Calculated properties

When a 4-atom Fe cluster on monolayer MoS2 (unreacted with the surface) is calculated with GGA-PBEsol (remark: the same calculation in r2SCAN+rVV10 missed its lab check; the flat form isn't level), the energy of the heaped or upright form less the flat-lying form is -1.13 eV.
When In ad-cluster of 6 atoms on Ru(0001) (no reaction with the surface) is calculated with RPBE (remark: the same calculation in r2SCAN+rVV10 missed its lab check; a larger cell may hold a lower, longer shape; the heaped form may be barely stable, or a saddle), the energy of the heaped or upright form less the flat-lying form is 0.96 eV.